{"compound": "Ag2RhZn5 (100) surface", "space_group": "I4/mmm", "system": "film 7.8 angstroms in thickness", "method": "HSE", "calculated band gap E_g [eV]": 0.00}
{"compound": "HfZrSe4", "space_group": "P2/m", "method": "r2SCAN+D3(BJ)", "calculated band gap E_g [eV]": 0.60}
{"compound": "HfZrCo2Ni2In2", "space_group": "P-4m2", "method": "HSE", "calculated band gap E_g [eV]": 0.00}
{"compound": "Cr2LaP2 (101) surface", "space_group": "I4/mmm", "system": "film 3.6 angstroms in thickness", "method": "rev-vdW-DF2", "calculated band gap E_g [eV]": 0.00}
{"compound": "Pb3SnSe4", "system": "(110) film, about 12 Å thick ({100} on the underlying cubic axes), with Ge for the outermost Sn", "method": "HSE", "calculated band gap E_g [eV]": 1.32}
{"compound": "CrNiP", "space_group": "Pnma", "method": "PBEsol+DMFT", "remark": "not the ground state", "calculated band gap E_g [eV]": 0.00}
{"compound": "SrMg3C8", "space_group": "Cm", "method": "HSE12s", "calculated band gap E_g [eV]": 3.62}
{"compound": "Al2As4Ba2Mg", "space_group": "C2/m", "method": "GGA-PBEsol", "calculated band gap E_g [eV]": 0.17}
{"compound": "Ag3F2S", "space_group": "Immm", "method": "HSE", "calculated band gap E_g [eV]": 0.00}
{"compound": "As2Ca (001) surface", "space_group": "Pnma", "system": "film 15.5 angstroms in thickness", "method": "r2SCAN+D3(BJ)+SOC", "calculated band gap E_g [eV]": 0.00}
{"compound": "V5GaAl2", "system": "(100) film, about 9 Å thick ({110} on the underlying tetragonal axes), with Zn for the outermost Al", "method": "HSE", "calculated band gap E_g [eV]": 0.00}
{"compound": "Mg4In2N", "space_group": "I41/amd", "method": "r2SCAN+rVV10", "calculated band gap E_g [eV]": 0.00}
{"compound": "BeGeN2", "system": "(110)-oriented film, around 7 Å in thickness, indices relative to the ordered structure's axes, outermost Be exchanged for Cd", "method": "HISS+SOC", "calculated band gap E_g [eV]": 2.14}
{"compound": "MoNi5", "space_group": "Cmmm", "method": "HSE", "calculated band gap E_g [eV]": 0.00}
{"compound": "AsBaCu (110) surface", "space_group": "I4_1md", "system": "film 7.8 angstroms in thickness", "method": "GGA-PBEsol", "calculated band gap E_g [eV]": 0.43}
{"compound": "AlFe2", "system": "(0001)-oriented film, ~10 Å thick ({111} of the parent cubic lattice), outermost Fe replaced by Co", "method": "HSE", "calculated band gap E_g [eV]": 0.00}
{"compound": "B2CS", "space_group": "I-42d", "method": "HSE", "calculated band gap E_g [eV]": 2.24}
{"compound": "Li2HgHF6", "space_group": "C2/m", "system": "(100) surface, 8.4 Å film", "method": "HSE03+SOC", "calculated band gap E_g [eV]": 0.00}
{"compound": "Mg3Rh4V (10-10) surface", "space_group": "R-3m", "system": "film 5.0 angstroms in thickness", "method": "r²SCAN", "calculated band gap E_g [eV]": 0.00}
{"compound": "As2Li4Sr (11-20) surface", "space_group": "R-3m", "system": "film 8.7 angstroms in thickness", "method": "HISS", "calculated band gap E_g [eV]": 1.92}
{"compound": "Sr2SiO4", "space_group": "P21/m", "system": "(100) surface, 10.4 Å film", "method": "HSE", "calculated band gap E_g [eV]": 4.65}
{"compound": "Hf2S2Se4Zr", "space_group": "C2/m", "method": "r2SCAN+D3(BJ)", "calculated band gap E_g [eV]": 0.88}
{"compound": "MnNbRuTi (110) surface", "space_group": "P4mm", "system": "film 19.3 angstroms in thickness", "method": "HSE", "calculated band gap E_g [eV]": 0.00}
{"compound": "FeLuNO (110) surface", "space_group": "P4/mmm", "system": "film 9.2 angstroms in thickness", "method": "r²SCAN", "calculated band gap E_g [eV]": 0.00}